Simulation summary

At the MACE-MPA-0 (machine-learned potential) level, Pu2O2S [P-3m1] (uniaxial ε_[0001] = +2.4%, ε_⊥ = 0) shows a min. optical phonon freq. at Γ (imag. as negative) of 68.78 cm⁻¹.

According to HSE06 hybrid DFT, Hf2FeN [P63/mmc] (remark: doubtful) has a min. optical phonon freq. at Γ (imag. as negative) of 49.46 cm⁻¹.

According to PET-OMat-S (machine-learned potential), Gd2InO2 [I4/mmm] has a min. optical phonon freq. at Γ (imag. as negative) of 51.82 cm⁻¹.

At the DFT (PBEsol) level, CuAu-ordered InGaP2 [P-4m2] shows a min. optical phonon freq. at Γ (imag. as negative) of 78.98 cm⁻¹.

At the HSE12s level, CoAl8 [I4/mmm] shows a min. optical phonon freq. at Γ (imag. as negative) of 104.4 cm⁻¹.

At the PET-OMat-S (machine-learned potential) level, Ti10Si6C [P-31m] shows a min. optical phonon freq. at Γ (imag. as negative) of 117.4 cm⁻¹.

According to MACE-MPA-0 (machine-learned potential), Sc3CuO [P4/mbm] has a min. optical phonon freq. at Γ (imag. as negative) of 102.7 cm⁻¹.

According to HISS, IrPd [I41/amd] has a min. optical phonon freq. at Γ (imag. as negative) of 139.2 cm⁻¹.

According to HSE12, MgTiAg4 [Cmmm] has a min. optical phonon freq. at Γ (imag. as negative) of 31.62 cm⁻¹.

According to PET-MAD-S 1.6 (machine-learned potential), Rh4CuZnGa2 [P4/mmm] has a min. optical phonon freq. at Γ (imag. as negative) of 89.57 cm⁻¹.

According to MACE-MPA-0 (machine-learned potential), CsNa2Bi [Fm-3m] has a min. optical phonon freq. at Γ (imag. as negative) of 45.95 cm⁻¹.

According to DFT (PBEsol), HfTi2B4 [Immm] has a min. optical phonon freq. at Γ (imag. as negative) of 210.9 cm⁻¹.

According to HSE06+D3(BJ), C4F12O5Sb2 [C2/c] (at a pressure of 3 GPa) has a min. optical phonon freq. at Γ (imag. as negative) of 36.75 cm⁻¹.

At the DFT (PBEsol) level, PbGeO4 [Cmmm] shows a min. optical phonon freq. at Γ (imag. as negative) of 48.57 cm⁻¹.

According to vdW-DF2, LiNCO [R3m] has a min. optical phonon freq. at Γ (imag. as negative) of 94.86 cm⁻¹.

According to DFT (PBEsol), Rb2PdNiH6 [P-3m1] has a min. optical phonon freq. at Γ (imag. as negative) of 46.58 cm⁻¹.